Q: What does PBE+D3 give for Ag3AuAs4O12 [C2] (remark: doubtful: it includes the strain energy of another functional's geometry)?
A: The mixing energy relative to AgAsO$_3$ and AuAsO$_3$ in the C2/c structure is 8.610 meV atom⁻¹.